Computed values

With DFT (LDA), we obtain for gamma-H$_4$NI a computed band gap of 3.78 eV.
With DFT-PBEsol, we obtain for the neutral point defect V$_{\mathrm{Sb}}$ in orthorhombic Mn$_2$Pd$_5$Sb [Pbam] (32-atom cell) a mean outward shift of the defect site's first shell of neighbours of -0.073 Å and a largest shift of a host atom of 0.149 Å.
With DFT-HSE06, we obtain for tetragonal Pu$_2$Ni$_2$Sn [P4/mbm] (remark: not the ground state) a computed band gap of 0.00 eV.
Calculations on the point defect Cd$_{\mathrm{Ga}}$ (4-fold site) in tetragonal Ga$_3$S$_4$ [I4$_1$/amd] (1 in 12) with DFT-PBEsol yield a substitution energy of -0.41 eV.
With DFT-PBEsol, we obtain for tetragonal HfTiPt$_9$In [I4/mmm] a volume of 15.5 Å³ per atom.
Calculations on Ga substituting for Fe in FeAl [Pm-3m] (1 in 16) with PBEsol+DMFT yield a largest lasting moment of a d shell in the paramagnet of 0.855 μB and a largest instantaneous moment of a d shell of 1.821 μB.
Calculations on Cl substituting for O in Sn2OF5 [C2/m] (1 in 4) with DFT-HSE06 yield a computed widest gap near the Fermi level of 2.785 eV and a computed gap between filled and empty levels of 0.000 eV.
Calculations on the point defect F$_{\mathrm{O}}$ (next to 2 Nb) in trigonal NaBa$_3$Nb$_2$O$_9$ [P$\bar{3}$m1] (1 in 18) with DFT-HSE06 (remark: doubtful: a missing or small moment may come from starting with too little spin, or none) yield a density of states within about 0.4 eV of the Fermi level of 0.332 states/eV per atom.
With DFT-PBEsol, we obtain for a (110)-oriented tetragonal Ti$_2$Nb$_2$CN$_3$ surface [P4mm] (8.7 Å film) a density of states within about 0.2 eV of the Fermi level of 0.447 states/eV per atom.
Calculations on a (101)-oriented tetragonal Zr$_4$Mn surface [I4/m] (8.9 Å film) with DFT-HSE06 (remark: doubtful: it includes the strain energy of another functional's geometry) yield a surface energy of 2.16 J/m².
Calculations on a neutral Cu-on-Au antisite (next to 8 Au and 2 Cu) in SrAu11Cu [P-1] (26-atom cell, from the pure elements) with DFT-HSE06 (remark: doubtful: it includes the strain energy of another functional's geometry) yield a defect formation energy of -0.06 eV.
Calculations on the point defect Cd$_{\mathrm{In}}$ in tetragonal Au$_6$In [P4/mmm] (1 in 4) with DFT (LDA) (remark: doubtful: the k-mesh, or the interpolation on it, may be too coarse) yield a density of states within about 0.4 eV of the Fermi level of 0.303 states/eV per atom.
With AM05, we obtain for monoclinic Li$_2$MgZrSe$_2$S$_2$ [P2/m] a hole mass (harmonic mean over directions) of 0.489 m_e.
With HSEsol, we obtain for VSnSe4 [P2/m] a largest spin moment on one atom of 1.378 μB.
With DFT-r2SCAN, we obtain for a (101)-oriented tetragonal Fe$_5$Co$_4$Ni surface [P4/m] (10.3 Å film) a net moment of 2.32 μB per atom.
Calculations on a two-dimensional crystal of Mo$_2$SSe$_2$Te with HISS (remark: doubtful) yield an electron affinity of 3.57 eV.